| Crystal | Symmetry | Functional | Remark | ΔH_mix relative to ZnGeP2 (I-42d) and ZnGeAs2 (I-42d) [meV per atom] |
|---|---|---|---|---|
| ordered ZnGeAs0.5P1.5 | C2 | HSEsol | doubtful: it includes the strain energy of another functional's geometry | 3.409 |